Simulation summary

With PET-MAD-S 1.6 (machine-learned potential), we obtain for the (001) surface of Ta2TiC3 (space group Immm) (18.8 Å film) a surface energy σ of 3.88 J/m^2.

With DFT-PBEsol, we obtain for Cd substituting for Ga (site 3 of 3) in GaAlAs2 (space group P3m1) (1 in 9) a substitution energy E_sub of 1.10 eV.